First-principles data

With SG4, we obtain for tetragonal cesium rubidium osmium oxide CsRbOsO4 [No. 82] a computed gap between filled and empty levels of 1.332 eV.